crystal  space group  system  theory  remark  surface energy [J/m2]
Ga4AlP4As  R3m  (11-20) surface, 7.8 Å film  DFT (PBEsol)  -  0.84
Al2B3P5  Cm  (010) surface, 5.1 Å film  DFT (PBEsol)  -  1.16
NbNO  I41md  (110) surface, 4.2 Å film  DFT (PBEsol)  doubtful: it includes the strain energy of another functional's geometry  1.62
lautite (CuAsS)  Pnma  (001) surface, 5.4 Å film  DFT (PBEsol)  -  0.95